DFT results

crystal	system	method	remark	result
Si(110), with one H on each top Si atom	methylsilane adsorbed, 1.25 nm² cell	transition-state theory on ωB97M-V//r2SCAN+rVV10	not checked against measurements	decadic logarithm of the molecular desorption rate constant in s⁻¹ at 150 °C 12.7
bare W(110)	methoxo(methyl)bis(methylcyclopentadienyl)hafnium adsorbed on a full inhibitor layer of butylphosphonic acid (bound by BuPO3H2 → PC4H10O3* + ½ H2; 5.4 per nm²), 1.48 nm² cell	transition-state theory on r2SCAN+rVV10	not checked against measurements; with estimated vibrations	decadic logarithm of the molecular desorption rate constant in s⁻¹ at 150 °C 12.6
α-cristobalite SiO2(101) with 4.9 Cl per nm²	Mo(CO)6 adsorbed, 1.63 nm² cell	transition-state theory on optB88-vdW//r2SCAN+rVV10	not checked against measurements	decadic logarithm of the molecular desorption rate constant in s⁻¹ at 150 °C 11.0; decadic logarithm of the molecular desorption rate constant in s⁻¹ at 250 °C 12.1; decadic logarithm of the molecular desorption rate constant in s⁻¹ at 350 °C 12.9
bare TiN(100)	HfCl4 adsorbed on a full inhibitor layer of acetic acid (bound by AcOH → C2H3O2* + ½ H2; 5.6 per nm²), 1.78 nm² cell	transition-state theory on optB88-vdW//r2SCAN+rVV10	not checked against measurements; with estimated vibrations	decadic logarithm of the molecular desorption rate constant in s⁻¹ at 150 °C 12.0; decadic logarithm of the molecular desorption rate constant in s⁻¹ at 250 °C 12.9
Ru(0001) (clean surface)	dicarbonyl(cyclopentadienyl)(ethyl)ruthenium adsorbed on a full inhibitor layer of butanethiol (bound by BuSH → C4H9S* + ½ H2; 5.7 per nm²), less one molecule per cell,, 1.57 nm² cell	transition-state theory on optB88-vdW//r2SCAN+rVV10	not checked against measurements; with estimated vibrations	decadic logarithm of the molecular desorption rate constant in s⁻¹ at 150 °C 9.6; decadic logarithm of the molecular desorption rate constant in s⁻¹ at 250 °C 11.2; decadic logarithm of the molecular desorption rate constant in s⁻¹ at 350 °C 12.3
amorphous Al2O3 with 7.2 OH per nm²	full inhibitor layer of octylphosphonic acid (bound by OctPO3H2 → OctPO3H2*), 1.11 nm² cell, 4.5 molecules per nm²	transition-state theory on HSE06-D3(BJ)//r2SCAN+rVV10	r2SCAN+rVV10 missed its lab check on layers' densities and losses; one patch of a glass that a learned potential made; some protons have moved; the slab has a lower form	decadic logarithm of the molecular desorption rate constant in s⁻¹ at 150 °C 0.3; decadic logarithm of the molecular desorption rate constant in s⁻¹ at 250 °C 4.6; decadic logarithm of the molecular desorption rate constant in s⁻¹ at 350 °C 7.5; decadic logarithm of the molecular desorption rate constant in s⁻¹ at 450 °C 9.6
a-Si3N4 with 4.3 NH2/nm² and 4.3 NH/nm²	tricarbonyl(trimethylenemethane)ruthenium adsorbed on a full inhibitor layer of benzoic acid (bound by PhCOOH + NH2* → C7H5O2* + NH3; 4.3 per nm²), less one molecule per cell,, 1.16 nm² cell	transition-state theory on r2SCAN+rVV10	not checked against measurements; one patch of a glass that a learned potential made; the slab has a lower form; with estimated vibrations	decadic logarithm of the molecular desorption rate constant in s⁻¹ at 150 °C 12.0
OH-terminated amorphous HfO2 (6.7 OH nm⁻²)	bis(ethylcyclopentadienyl)ruthenium adsorbed on a full inhibitor layer of trimethoxy(propyl)silane (bound by Si(nPr)(OMe)3 + H* → SiC5H13O2* + CH4O; 2.5 per nm²), 1.19 nm² cell	transition-state theory on rev-vdW-DF2//r2SCAN+rVV10	not checked against measurements; one patch of a glass that a learned potential made; with estimated vibrations	decadic logarithm of the molecular desorption rate constant in s⁻¹ at 150 °C 12.0
Cu(111) (clean surface)	tricarbonyl(trimethylenemethane)ruthenium adsorbed on a full inhibitor layer of 1-octanethiol (bound by OctSH → C8H17S* + ½ H2; 6.1 per nm²), less one molecule per cell,, 1.48 nm² cell	transition-state theory on rev-vdW-DF2//r2SCAN+rVV10	not checked against measurements; with estimated vibrations	decadic logarithm of the molecular desorption rate constant in s⁻¹ at 150 °C 12.9
Mo(110) (clean surface)	tricarbonyl(cycloheptatriene)molybdenum adsorbed on a full inhibitor layer of ethanol (bound by EtOH → C2H5O* + ½ H2; 5.9 per nm²), less one molecule per cell,, 1.54 nm² cell	transition-state theory on optB88-vdW//r2SCAN+rVV10	not checked against measurements; it binds more strongly between the inhibitors; the reference layer relaxed to a lower form; with estimated vibrations	decadic logarithm of the molecular desorption rate constant in s⁻¹ at 150 °C 10.8; decadic logarithm of the molecular desorption rate constant in s⁻¹ at 250 °C 12.2; decadic logarithm of the molecular desorption rate constant in s⁻¹ at 350 °C 13.1